{"compound": "Mo(CH2CHCHCH2)3(ads) on O-precovered Mo(110) with an O areal density of 9.1 × 10^14 cm⁻²", "system": "1.75 nm² of surface per periodic cell", "method": "rev-vdW-DF2", "maximum C–H bond distance in the adsorbate [Å]": 1.16}